First-principles data

We ran GGA-PBE on Ta2WCN2 [Amm2] (-1.5% uniaxial strain along [010]) and found that its a is 2.908 angstrom, its unit cell dimension b is 9.048 angstrom, its c is 5.222 angstrom, its volumetric mass density is 14.16 g/cm³, its ⟨dNN⟩ is 2.064 angstrom and its shortest bond length from Ta to its first coordination sphere is 2.176 angstrom.
We ran r²SCAN on rock-salt CaO (P = 12 GPa) and found that its a is 4.675 angstrom, its volumetric mass density is 3.646 g/cm³, its ⟨dNN⟩ is 2.337 angstrom, its shortest bond length from Ca to its first coordination sphere is 2.337 angstrom, its maximum first-shell bond length around calcium is 2.337 angstrom and its volume change is -8.148 %. As measured, CaO (cubic, Fm-3m) at ambient pressure has a = 4.811 Å and a density of 3.4 g/cm³ (293 K).
When Li2NbO6Ta [R-3] (uniaxial strain ε = +3% along [11-20]) is calculated with GGA-PBEsol, the a is 5.195 angstrom, the c is 13.59 angstrom, the volumetric mass density is 5.923 g/cm³, the ⟨dNN⟩ is 1.986 angstrom, the shortest bond length from Nb to its first coordination sphere is 1.974 angstrom and the maximum first-shell bond length around niobium is 1.997 angstrom.
When MoO12TeW2 [Pmmm] (P = 4.5 GPa) is calculated with GGA-PBEsol, the a is 3.774 angstrom, the unit cell dimension b is 7.540 angstrom, the c is 7.545 angstrom, the volumetric mass density is 6.058 g/cm³, the ⟨dNN⟩ is 1.884 angstrom and the shortest bond length from Te to its first coordination sphere is 1.886 angstrom.
We ran GGA-PBEsol on a nanosheet of ordered Cd0.5Zn0.5Br2 and found that its a is 3.828 angstrom, its unit cell dimension b is 6.686 angstrom, its ⟨dNN⟩ is 2.640 angstrom and its thickness excluding van der Waals radii is 3.071 angstrom.
We ran GGA-PBE on BaCrO2 [P4/mmm] (under biaxial strain of -2% in the (001) plane) and found that its a is 3.912 angstrom, its c is 4.002 angstrom, its volumetric mass density is 6.002 g/cm³, its ⟨dNN⟩ is 2.166 angstrom, its shortest bond length from Ba to its first coordination sphere is 2.798 angstrom and its maximum first-shell bond length around barium is 2.798 angstrom.
We ran GGA-PBE on PdNi [P-6m2] (no spin) and found that its a is 2.694 angstrom, its c is 4.243 angstrom, its volumetric mass density is 10.29 g/cm³ and its ⟨dNN⟩ is 2.630 angstrom.
When ordered Ge1.5Si1.5N4 [Imm2] (under biaxial strain of +1% in the (001) plane) is calculated with GGA-PBE, the a is 5.736 angstrom, the unit cell dimension b is 5.760 angstrom, the c is 7.990 angstrom, the volumetric mass density is 5.210 g/cm³, the ⟨dNN⟩ is 1.876 angstrom and the shortest bond length from Ge to its first coordination sphere is 1.877 angstrom.
We ran GGA-PBEsol on Ga3K2Mg3 [R3m] and found that its a is 5.063 angstrom, its c is 24.80 angstrom, its volumetric mass density is 3.260 g/cm³, its ⟨dNN⟩ is 3.065 angstrom, its shortest bond length from Mg to its first coordination sphere is 3.058 angstrom and its maximum first-shell bond length around magnesium is 3.583 angstrom.
When CaMgF4 [Cmmm] (+2.4% uniaxial strain along [100]) is calculated with GGA-PBE, the a is 7.145 angstrom, the unit cell dimension b is 7.130 angstrom, the c is 3.287 angstrom, the volumetric mass density is 2.784 g/cm³, the ⟨dNN⟩ is 2.081 angstrom and the shortest bond length from Ca to its first coordination sphere is 2.262 angstrom.
When GeBiSb3Te7 [P3m1] is calculated with rVV10, the a is 4.397 angstrom, the c is 24.02 angstrom, the volumetric mass density is 6.356 g/cm³ and the ⟨dNN⟩ is 3.084 angstrom.
We ran r²SCAN on Mg2O3Zn [P-3m1] (uniaxial strain ε = +1.6% along [1-100]) and found that its a is 3.022 angstrom, its c is 7.282 angstrom, its volumetric mass density is 4.720 g/cm³, its ⟨dNN⟩ is 2.099 angstrom, its shortest bond length from Zn to its first coordination sphere is 2.129 angstrom and its maximum first-shell bond length around zinc is 2.170 angstrom.